{"compound": "monoclinic Re2Ni2OsIr", "space_group": "P2_1/m, monoclinic", "method": "r2SCAN", "shear modulus [GPa]": 151, "Young's modulus [GPa]": 395}
{"compound": "tetragonal Zr6Rh2Au", "space_group": "I4/mcm, tetragonal", "method": "r2SCAN", "shear modulus [GPa]": 17, "Young's modulus [GPa]": 48}
{"compound": "cubic FeCo2Zn", "space_group": "Fm-3m, cubic", "method": "r2SCAN", "shear modulus [GPa]": 70, "Young's modulus [GPa]": 185}
{"compound": "AgTa(BO3)2", "space_group": "R-3", "method": "r2SCAN", "shear modulus [GPa]": 36, "Young's modulus [GPa]": 96}
{"compound": "tetragonal Ti6InPb", "space_group": "P4/mmm, tetragonal", "method": "r2SCAN", "shear modulus [GPa]": 59, "Young's modulus [GPa]": 149}
{"compound": "tetragonal BaAgSeF", "space_group": "P4/nmm, tetragonal", "method": "r2SCAN+rVV10", "shear modulus [GPa]": 26, "Young's modulus [GPa]": 67}
{"compound": "monoclinic Lu4IrAu3", "space_group": "Pm, monoclinic", "system": "no spin", "method": "r2SCAN", "shear modulus [GPa]": 33, "Young's modulus [GPa]": 91}
{"compound": "monoclinic Rb2ZnBr4", "space_group": "P2_1/m, monoclinic", "method": "r2SCAN+rVV10", "shear modulus [GPa]": 6, "Young's modulus [GPa]": 16}
{"compound": "tetragonal NiBe2B2", "space_group": "P4/mbm, tetragonal", "method": "PBE", "shear modulus [GPa]": 91, "Young's modulus [GPa]": 236}
{"compound": "cubic Mg3Ag8Ga5", "space_group": "Pm-3m, cubic", "method": "r2SCAN", "shear modulus [GPa]": 19, "Young's modulus [GPa]": 52}
{"compound": "DyPtAuIn", "space_group": "P42/mmc", "method": "PBE", "shear modulus [GPa]": 21, "Young's modulus [GPa]": 58}
{"compound": "orthorhombic B2O3", "space_group": "Cmcm, orthorhombic", "method": "r2SCAN+rVV10", "shear modulus [GPa]": 47.3, "Young's modulus [GPa]": 112, "lab value": "B2O3 (amorphous): shear modulus = 7 GPa, Young's modulus = 17 GPa"}
{"compound": "CsLiO", "space_group": "P21/m", "method": "r2SCAN+rVV10", "shear modulus [GPa]": 9, "Young's modulus [GPa]": 24}
{"compound": "hexagonal TmIr3B3", "space_group": "P6_3/m, hexagonal", "method": "PBE", "shear modulus [GPa]": 77, "Young's modulus [GPa]": 198}
{"compound": "Ti4NiAg", "space_group": "P4/mmm", "method": "r2SCAN", "shear modulus [GPa]": 55, "Young's modulus [GPa]": 146}
{"compound": "orthorhombic BiCd2VO6", "space_group": "Cmc2_1, orthorhombic", "method": "r2SCAN+rVV10", "shear modulus [GPa]": 32, "Young's modulus [GPa]": 88}